At the LDA level, Pb₂Hg₃S₅ (space group I4̄m2, #119) shows a volume of 27.8 Å³/atom.